Calculated properties

- rhombohedral Sc2In2GaN5 (No. 160), neutral vacancy on the N sublattice (site 3 of 5), 30 atoms per supercell: PBEsol average outward breathing displacement of the defect's nearest neighbours 0.029 angstrom, largest host-atom relaxation distance 0.104 angstrom
- trigonal Sr3Ta2TiO9 (No. 164): PBEsol mean density of states in a window of roughly ±0.4 eV centred on EF 0.215 states/eV per atom, modulus of rigidity (Hill average) 97.83 GPa, modulus of elasticity (Hill average) 250.0 GPa, stiffness matrix element C11 310.6 GPa, stiffness matrix element C12 114.7 GPa, stiffness matrix element C13 137.2 GPa
- (110)-oriented orthorhombic Al2NP surface (No. 26), 12.0 Å thick layer: HLE17 theoretical minimum direct energy gap 2.198 eV
- trigonal Hf2TiSe3Te3 (No. 156), substitutional P impurity at the Te site (site 3 of 3), 1 out of 12: r2SCAN mean density of states in a window of roughly ±0.4 eV centred on EF 0.194 states/eV per atom
- monoclinic Al3PAs2 (No. 6), neutral vacancy on the As sublattice (site 3 of 4), 48 atoms per supercell: r2SCAN net spin magnetisation per cell 1 μ_B, largest on-site spin moment 0.149 μ_B
- trigonal Ga8P7As (No. 156), substitutional Al impurity at the Ga site (site 6 of 8), 1 out of 24: r2SCAN a-axis lattice constant 3.862 angstrom, lattice parameter c 25.48 angstrom, average distance from the impurity site to the 4 nearest atoms 2.387 angstrom, change in cell volume per atom 0.214 %
- güggenite (MgCu2O3), (010) face, 14.0 Å thick layer: LDA+U vacuum work function 6.02 eV
- Sr4Pt2Au (R-3m): LDA (remark: doubtful: it includes the strain energy of another functional's geometry) heat of formation -0.65 eV atom⁻¹
- URuB4 (Cmmm), (010) surface, 14.0 Å film: PBEsol vacuum work function 3.20 eV
- monoclinic NaAuSe2 (No. 14): HSE12s+SOC theoretical band gap Eg 1.52 eV
- monoclinic AsSeCl (No. 11), two-dimensional structure, 1 monolayer: HSE06+D3 ionization energy 6.50 eV
- (001)-oriented tetragonal AuInTe2 surface (No. 121), 20.7 Å thick layer: r2SCAN specific surface energy 0.09 J/m^2
- MnPd4CuNi3 (Fmm2): MACE-MPA-0 (machine-learned potential) modulus of rigidity (Hill average) 65.18 GPa, modulus of elasticity (Hill average) 172.2 GPa, maximum zone-centre phonon frequency ω_max of the modelled cell 237.1 cm⁻¹, excess enthalpy over a mechanical mixture of I4/mmm MnPd4Cu4 and I4/mmm MnPd4Ni4 3.180 meV per atom, Poisson's ratio (Voigt–Reuss–Hill average) 0.321, longitudinal wave velocity of the polycrystalline aggregate 5.006 km s⁻¹
- (110)-oriented double perovskite Ba2CaWO6 surface (No. 225), 11.8 Å thick layer: PBEsol specific surface energy 0.95 J/m^2
- In3Se (R-3m): r2SCAN+rVV10 mean density of states in a window of roughly ±0.4 eV centred on EF 0.361 states/eV per atom
- (110)-oriented rocksalt RuH surface, 7.0 Å thick layer: r2SCAN+SOC theoretical band gap Eg 0.00 eV
- monoclinic V4Se3S (No. 6): vdW-DF-C09 mean density of states in a window of roughly ±0.4 eV centred on EF 0.849 states/eV per atom
- (110)-oriented monoclinic PdAu2Sn2Sb2 surface (No. 12), 3.9 Å thick layer: r2SCAN theoretical band gap Eg 0.00 eV
- rhombohedral In2Ga5As6Sb (No. 160): HSE06 theoretical largest energy gap near the Fermi level 0.290 eV, theoretical energy gap between occupied and unoccupied states 0.290 eV
- triclinic LiCl2 (No. 2): HISS theoretical minimum direct energy gap 5.045 eV
- (10-10)-oriented hexagonal HfCoAl surface (No. 189), 5.9 Å thick layer: r2SCAN (remark: doubtful) mean density of states in a window of roughly ±0.2 eV centred on EF 0.859 states/eV per atom
- hexagonal Mg3La3Pd2In (No. 189): PBEsol (remark: without LO-TO splitting) highest-frequency Γ mode without LO–TO splitting 260 cm⁻¹
- In5P2AsSb2 (Imm2), (100) surface, 8.7 Å film: HISS theoretical minimum direct energy gap 1.791 eV
- tetragonal Cr2MoAu12 (No. 87): r2SCAN mean atomic volume 17.2 Å3/atom